Calculated properties

RuCp2 adsorbed on Si0.5Ge0.5(100), with OH on each dimer's Si and H on its Ge, on alternate sides of the row, coverage 0.82 per nm², intact | r2SCAN+rVV10 (remark: one random arrangement of the alloy) | shortest nonbonded distance from adsorbate Ru to surface H 2.59 Å | largest change in Ru-C bond length on adsorption 0.016 Å
(benzene)(1,3-cyclohexadiene)ruthenium adsorbed on amorphous Al2O3 with 7.2 OH per nm², coverage 0.90 per nm², intact | r2SCAN+rVV10 (remark: one small patch, and a learned potential made the glass; the surface is metastable, as it has a lower form) | shortest nonbonded distance from adsorbate Ru to surface H 2.82 Å | largest change in Ru-C bond length on adsorption 0.043 Å | largest change in C-C bond length on adsorption -0.014 Å
RuCp2 adsorbed on hydroxylated monoclinic HfO2(-111), with 2.3 terminal OH, 2.3 bridging OH and 2.3 H2O per nm², coverage 0.76 per nm², intact | r2SCAN+rVV10 | shortest nonbonded distance from adsorbate Ru to surface H 2.61 Å | largest change in Ru-C bond length on adsorption 0.022 Å
(benzene)(1,3-cyclohexadiene)ruthenium adsorbed on α-cristobalite SiO2(101) with 4.9 single silanols per nm², coverage 0.61 per nm², intact | r2SCAN+rVV10 | shortest nonbonded distance from adsorbate Ru to surface H 2.59 Å | largest change in Ru-C bond length on adsorption 0.054 Å
Ru(EtCp)2 adsorbed on amorphous Si2N2O with 1.7 NH2, 3.4 OH and 3.4 NH per nm², coverage 0.85 per nm², intact | r2SCAN+rVV10 (remark: one small patch, and a learned potential made the glass; the surface is metastable, as it has a lower form) | shortest nonbonded distance from adsorbate Ru to surface H 2.81 Å | largest change in Ru-C bond length on adsorption 0.018 Å
RuO4 on the mono-H-terminated diamond(100)-(2×1) surface, one H per dimer atom, coverage 0.99 per nm², intact | r2SCAN+rVV10 (remark: the gap nearly closes, so it's sensitive to the cell and method) | shortest nonbonded distance from adsorbate Ru to surface H 2.90 Å | largest change in Ru-O bond length on adsorption 0.011 Å